Simulation summary

## InSnSb (P3m1), +1.5% uniaxial strain along [0001], other dimensions held
WC results
density of states within about 0.2 eV of the Fermi level: 0.403 states/eV per atom
mean Fermi velocity: 8.509 10⁵ m/s

## LaRh2Zn2B (P4/mmm)
AM05 results
density of states within about 0.2 eV of the Fermi level: 0.333 states/eV per atom

## PbZn3Se2Te2 (#8)
PBEsol results
density of states within about 0.2 eV of the Fermi level: 0.209 states/eV per atom

## Ge5Si2C (#156)
PBEsol results
density of states within about 0.2 eV of the Fermi level: 0.092 states/eV per atom

## SrAuAs (#187), using the SrAuP cell parameters
optB88-vdW results
density of states within about 0.2 eV of the Fermi level: 0.164 states/eV per atom

## SiGe4C (#156), P = 1.5 GPa
HSE06 results
density of states within about 0.2 eV of the Fermi level: 0.057 states/eV per atom

## ScTiAl6 (#123)
PBEsol results
density of states within about 0.2 eV of the Fermi level: 0.368 states/eV per atom

## NaIrF6 (R-3)
LDA+U results
density of states within about 0.2 eV of the Fermi level: 0.913 states/eV per atom
spin polarisation near the Fermi level: -99.95 %
largest spin moment on one atom: 1.228 μB